PBEsol run on tetragonal AgLiIn2Se4 [I-4, tetragonal], lattice fixed to that of NaLiIn2Se4 (remark: doubtful) finished: one-third of the trace of the high-frequency dielectric tensor = 7.822, isotropically averaged refractive index n(λ → ∞) = 2.797
PBEsol run on monoclinic Sr2Zr3O8 [C2/m, monoclinic] finished: one-third of the trace of the high-frequency dielectric tensor = 3.959, isotropically averaged refractive index n(λ → ∞) = 1.990
r2SCAN run on orthorhombic Mg2NbN3 [Cmcm, orthorhombic] finished: one-third of the trace of the high-frequency dielectric tensor = 6.073, isotropically averaged refractive index n(λ → ∞) = 2.464
r2SCAN run on orthorhombic PdP2S6 [Pmna, orthorhombic] finished: one-third of the trace of the high-frequency dielectric tensor = 7.049, isotropically averaged refractive index n(λ → ∞) = 2.655
r2SCAN+D3(BJ) run on rhombohedral Lu3InS6 [R3, rhombohedral], lattice fixed to that of Y3InS6 finished: one-third of the trace of the high-frequency dielectric tensor = 6.211, isotropically averaged refractive index n(λ → ∞) = 2.492, birefringence (ne − no) = -0.024
r2SCAN+D3(BJ) run on monoclinic CuInSO [C2/m, monoclinic] (remark: doubtful) finished: one-third of the trace of the high-frequency dielectric tensor = 6.060, isotropically averaged refractive index n(λ → ∞) = 2.462
r2SCAN run on caesium silver bismuth chloride double perovskite, ε_biax = -1.6% in the (001) plane finished: one-third of the trace of the high-frequency dielectric tensor = 3.837, isotropically averaged refractive index n(λ → ∞) = 1.959, birefringence (ne − no) = -0.037
PBEsol run on monoclinic SrCaSn3O8 [Cm, monoclinic] finished: one-third of the trace of the high-frequency dielectric tensor = 3.749, isotropically averaged refractive index n(λ → ∞) = 1.936
PBEsol run on tetragonal CuPS3 [P42/mnm, tetragonal], +1.2% [001] uniaxial strain (remark: doubtful) finished: one-third of the trace of the high-frequency dielectric tensor = 7.625, isotropically averaged refractive index n(λ → ∞) = 2.761
PBEsol run on tetragonal AgCd2InS4 [I-42m, tetragonal], ε_biax = -1.5% in the (001) plane (remark: doubtful) finished: one-third of the trace of the high-frequency dielectric tensor = 7.483, isotropically averaged refractive index n(λ → ∞) = 2.736
EV93 run on GaAlS3 [Cc] finished: one-third of the trace of the high-frequency dielectric tensor = 4.860, isotropically averaged refractive index n(λ → ∞) = 2.205
PBEsol run on monoclinic La3CuO6 [P2/m, monoclinic] (remark: doubtful) finished: one-third of the trace of the high-frequency dielectric tensor = 6.157, isotropically averaged refractive index n(λ → ∞) = 2.481